crystal  symmetry  case  functional  remark  result
CdTe (cadmium telluride)  F-43m, No. 216  Ag interstitial at the Cd-terminated core of the Frank partial dislocation of interstitial character, 1/3⟨111⟩ partial dislocation, line along ⟨110⟩, fault in the (111) plane, core configuration of lowest energy found, periodic images of the defect 18.5 Å apart along the line  HSE06 on r²SCAN geometries  not checked against measurements  thermodynamically stable defect charge state at the core, E_F at 65% of the band gap above the VBM 1 e; most stable charge state in the bulk with the Fermi level 65% of the way up the gap 1 e
an extra Rh atom in amorphous Al3O3N  -  Fermi level at mid-gap  r2SCAN  not checked against measurements; a learned potential made the glass  most stable charge state 1 e
single Ge impurity atom in glassy SiO2 with 1 OH group to 6 Si  -  E_F = E_g/2 above the VBM  r²SCAN+rVV10 on r²SCAN geometries  not checked against measurements; the glass is a bond-switching model; no lower charge was tried  most stable charge state 0.00 e
an extra Y atom in phosphosilicate glass with one P to eight Si  -  Fermi level at mid-gap  DD-PBE0 on r²SCAN geometries  not checked against measurements; the glass is a bond-switching model  most stable charge state 1 e
an extra Ru atom in amorphous SnO2  -  Fermi level at mid-gap  r2SCAN  not checked against measurements; a learned potential made the glass; the cell was lower at charge +1, +2, +3 and +4, which isn't counted; charge or spin leaves the guest in some cells  most stable charge state 0.00 e
an extra Ni atom in amorphous ZnSnO3  -  Fermi level at mid-gap  r²SCAN+rVV10 on r²SCAN geometries  not checked against measurements; a learned potential made the glass  most stable charge state 2 e
amorphous SnO2 with one added La atom  -  E_F = E_g/2 above the VBM  r2SCAN  not checked against measurements; a learned potential made the glass  most stable charge state 3 e
SiC (silicon carbide)  P6_3mc, No. 186  He interstitial at the C-core 90° basal Shockley partial dislocation, 4H polytype, Burgers vector 1/3⟨1-100⟩, line along ⟨11-20⟩, glide plane (0001), core structure: glide set, with the double-period reconstruction, one defect per 12.3 Å of line  HSE06 on r²SCAN geometries  not checked against measurements  ground-state charge of the core-segregated defect with E_F at the middle of the band gap 0.00 e; stable q (bulk site, E_F − E_V = E_g/2) 0.00 e